Co2 Ni1 Pd1 Pt2 (P4mm), Ru atom occupying a Co lattice site (next to 4 Co and 8 Pt), dopant: Ru, 25%; optB88-vdW; average DOS within approximately ±0.4 eV of the Fermi level: 1.341 states/eV per atom; spin polarization ratio near the Fermi energy: -36.35 %; cell spin magnetic moment: 7.838 μB; highest spin moment of any atom: 1.789 μB
Ag2 Al2 Cu3 (R3m), neutral C in an interstitial position, 28 atoms/cell; BEEF-vdW; average DOS within approximately ±0.4 eV of the Fermi level: 0.303 states/eV per atom
Au1 Ba2 Sn3 (Fmmm); hybrid DFT (HSE06); average DOS within approximately ±0.4 eV of the Fermi level: 0.272 states/eV per atom
ordered Sn$_{0.5}$Ge$_{0.5}$In$_{2}$Se$_{4}$ (R3m), neutral In-on-Se antisite defect (next to 1 Ge and 3 In), 28 atoms/cell; EV93; average DOS within approximately ±0.4 eV of the Fermi level: 0.252 states/eV per atom
Al8 Nb1 Pt6 (P-31m), distant pair; BEEF-vdW; average DOS within approximately ±0.4 eV of the Fermi level: 0.376 states/eV per atom
C11b Ti$_{2}$Pd, Fe atom occupying a Pd lattice site, 1-in-9 replacement; hybrid DFT (HSE06); average DOS within approximately ±0.4 eV of the Fermi level: 0.520 states/eV per atom
Ag13In3 (Amm2); r²SCAN-L (remark: doubtful); average DOS within approximately ±0.4 eV of the Fermi level: 0.262 states/eV per atom
ZnRu7Si8 (I4/mmm), close pair; DFT-PBEsol; average DOS within approximately ±0.4 eV of the Fermi level: 0.272 states/eV per atom
Al4 Ru5 Ti1 (P4/mmm), neutral Ru-on-Al antisite defect (site 1 of 2), 40 atoms/cell; r²SCAN+SOC; average DOS within approximately ±0.4 eV of the Fermi level: 0.631 states/eV per atom
Au4 La1 Mg1 Zn2 (R-3m), neutral vacant La site, 32 atoms/cell; r²SCAN+SOC; average DOS within approximately ±0.4 eV of the Fermi level: 0.384 states/eV per atom
Hf3Co2Si3 (Cmcm); SOGGA; average DOS within approximately ±0.4 eV of the Fermi level: 0.715 states/eV per atom
beta-Ti$_{3}$Au; HSEsol; average DOS within approximately ±0.4 eV of the Fermi level: 0.631 states/eV per atom
Al2 Ni1 Rh1 (P4/mmm), neutral Rh-on-Al antisite defect (site 1 of 2), 24 atoms/cell; DFT (r2SCAN) (remark: doubtful: the average over energy may be far from the value at the Fermi level itself, and can even change the other way); average DOS within approximately ±0.4 eV of the Fermi level: 0.489 states/eV per atom
Al6 Cu1 Ru5 (Immm), neutral O in an interstitial position, 24 atoms/cell; DFT-PBEsol; average DOS within approximately ±0.4 eV of the Fermi level: 0.486 states/eV per atom
Al10 Cu2 Pt3 (I4/mmm); hybrid DFT (HSE06); average DOS within approximately ±0.4 eV of the Fermi level: 0.309 states/eV per atom
RhCo3Ir5 (Imm2); DFT (r2SCAN); average DOS within approximately ±0.4 eV of the Fermi level: 1.132 states/eV per atom; spin polarization ratio near the Fermi energy: -4.19 %; highest spin moment of any atom: 1.794 μB